## amorphous indium zinc oxide with an atomic In:Zn ratio of 1:1, O atom (bonded to 3 In and 1 Zn; 3.91 Å from the defect) at interstitial H (charge +1; as a hydroxyl; nearest metals Zn at 2.2 Å, In at 2.6 Å, In at 2.7 Å, In at 2.7 Å and In at 2.9 Å)
LAK on r²SCAN geometries results
remark: such values missed their lab check; a learned potential made the glass
C_Q (e²qQ/h) of ¹⁷O: -2.22 MHz

## amorphous indium zinc oxide with an atomic In:Zn ratio of 1:3, Zn atom (bonded to 4 O at 1.95 to 1.97 Å), defect-free, quenched sample 6
r²SCAN with semicore states results
remark: such values missed their lab check; a learned potential made the glass
⁶⁷Zn NMR quadrupolar coupling parameter C_Q: 11.5 MHz

## amorphous indium gallium oxide with an atomic In:Ga ratio of 1:5, O atom (bonded to 3 Ga; 2.52 Å from the defect) at an O vacancy holding one H (charge -1; as H on metal; the missing O was bonded to 1 In and 2 Ga; nearest metals Ga at 1.3 Å, Ga at 1.8 Å, In at 2.4 Å, Ga at 3.1 Å and Ga at 3.6 Å)
r²SCAN results
remark: such values missed their lab check; a learned potential made the glass; the structure isn't a minimum in HSE06; it may ionize in a larger cell; metals trap two of the electrons, and in HSE06 such forms are almost never as stable as charge +1
C_Q (e²qQ/h) of ¹⁷O: 4.29 MHz
η_Q: 0.39

## magnesium- and titanium-codoped wurtzite AlN, with 16.7% and 16.7% of cation sites occupied, respectively, (0001) film at -3% biaxial strain, one quasi-random Al32Mg8Ti8N48 cell, uniform polarization reversal through the layered hexagonal structure
PBEsol results
remark: the same calculation in r2SCAN+rVV10 missed its lab check; real films switch at far lower fields
intrinsic coercive field from the maximum slope of the switching path, forward: 38.1 MV/cm
backward-switching intrinsic E_c, from the steepest gradient of the energy–polarization path: 36.8 MV/cm

## amorphous phase of In-Ga-Zn-O with 1:1:4 cation stoichiometry, metal with a share of the trapped electrons at an O vacancy holding one H (charge -1; with two electrons trapped on metals)
r²SCAN results
remark: such values missed their lab check, which had only other elements; a learned potential made the glass; most sites may ionize in a larger cell; some sites include a lasting rearrangement of the glass; most sites are probably less stable than at charge +1
15-site mean of the magnitude of C_Q = eQV_zz/h for In-115 where the atom in question is In: 252 MHz
¹¹⁵In C_Q magnitude (min. of 15 In sites): 123 MHz
largest ¹¹⁵In NMR quadrupolar coupling magnitude C_Q among 15 sites where the atom in question is indium: 470 MHz
SD (1σ) of abs(C_Q) for ¹¹⁵In over 15 In sites: 93 MHz
mean magnitude of the ¹¹⁵In quadrupolar coupling constant C_Q over the 5 sites coordinated by 3 O: 253 MHz
mean magnitude of the ¹¹⁵In quadrupolar coupling constant C_Q over the 7 sites coordinated by 4 O: 218 MHz

## substitutional In on the Si site near the a-SiO2/a-InGaZnO4 interface, model 2, 0.3 Å into the amorphous SiO2 from interface 1, at a site bonded to 4 O
HSE06 results
remark: one site in one model; includes a wider rearrangement of the stack; involves a charge at which the stack's own anions bond to each other; not converged with the cell's size; this method missed its lab check; includes rebonding
configuration-coordinate difference ΔQ between the +1 and 0 charge states: 14.2 amu^½ Å

## orthorhombic hafnium oxide (Pca21, #29), complex formed by scandium substituting for hafnium and silicon substituting for hafnium, charge -2, C1 symmetry, local vibrational mode: the only one, mainly a stretch of O-Si
HSE06 at r²SCAN's lattice results
remark: its lab check passed, but had no case like this; may lie within the host's longitudinal optical band
vibrational frequency in the harmonic approximation: 840 cm^-1

## amorphous In-Ga-Zn oxide (In:Ga:Zn = 10:1:1), O atom (bonded to 3 In and 1 Zn; 3.13 Å from the defect) at an O vacancy (charge +2; the missing O was bonded to 4 In; nearest metals In at 2.0 Å, In at 2.2 Å, In at 2.3 Å, In at 2.3 Å and Ga at 3.4 Å)
r²SCAN results
remark: such values missed their lab check; a learned potential made the glass
C_Q (e²qQ/h) of ¹⁷O: -1.57 MHz
η_Q: 0.32

## 4H-SiC (P63mc), As on Si's site next to Cl on C's site, 4H polytype, charge +2, Cs symmetry, atom: the defect's Cl, with 3 Si and 1 As as neighbours
RPBE at r²SCAN's lattice results
highest local vibrational mode (LVM) frequency with only this atom allowed to move: 298 cm^-1

## wurtzite GaN (P63mc), W on Ga's site, charge +2, spin 1/2, about Cs symmetry, nucleus: W with 4 N at 1.91 to 1.94 Å, part of the defect and with the most spin
HSE06 results
spin density integrated over the atom's Voronoi cell: 0.700 electrons
integrated s spin density inside the atomic PAW sphere: 0.053 electrons
l = 1 component of the spin population in the atom's PAW sphere: 0.001 electrons
integrated d spin density inside the atomic PAW sphere: 0.672 electrons
f-electron spin density integrated over the atomic PAW sphere: -0.001 electrons

## silicon dangling bond with two Si neighbors and one O neighbor, near the interface between Si(001) and HfO2, 0.4 Å into the Si from interface 1, the upper (001) face of Si against HfO2, total charge 0, reaction: Si• + H2 → Si-H + H
LC-ωPBE results
remark: one path at one site in one model; an end point may not be fully relaxed; the same calculation in HSE06 missed its lab check
total-energy change from separated reactants to separated products: 0.81 eV

## MgZnO2 (Pmc21), Mn on Zn's site, an ordered alloy
DD-RSH-CAM results
remark: less sure for a partly filled d or f shell; the host's gap may be too wide; this method missed its lab check
E(+2/+1) - E_VBM: 0.74 eV
E_CBM - E(+2/+1): 5.00 eV
E(+1/0) - E_VBM: 2.36 eV
E_CBM - E(+1/0): 3.37 eV

## zinc-blende ZnS (F-43m), vacancy of S, net spin 0 μB at charge +2 and 1 μB at charge +1
DD-r²SCAN + one-dimensional multiphonon theory with HSE06 coupling results
remark: one charge is never the lowest (negative U); from an extrapolated curve; such values missed their lab check badly, and real capture can be far faster
direct nonradiative multiphonon electron capture cross section at T = 300 K, initial charge state +2: 1.8e-14 cm²

## IrAl (Pm-3m), Sb migration by the vacancy mechanism, on Ir's site, paired with a vacancy of Ir
RPBE on r²SCAN geometries results
remark: not checked against measurements; an upper bound; activation energies built on it missed their lab check
migration energy for three-dimensional diffusion: 3.70 eV
maximum saddle-point energy of the dopant-moving jumps, with the lowest dopant–vacancy pair as zero: 1.13 eV

## the reaction Ni(acac)2(g) + 4/3 Al(CH3)3(g) → Ni(s) + 4/3 Al(acac)(CH3)2(g) + 2/3 CH3C(CH2)OH(g) + 7/6 C2H4(g) + 1/3 CO2(g), acac: acetylacetonate
ωB97M-V with measured sublimation enthalpies results
remark: this method missed its lab check
Δ_rH(298 K): -2.38 eV

## hexagonal molybdenum monocarbide (P-6m2, #187), vacancy-assisted nickel migration, on C's site, paired with a vacancy of C
RPBE on r²SCAN geometries results
remark: the same calculation in r2SCAN missed its lab check
activation energy of diffusion at a fixed vacancy concentration: 1.46 eV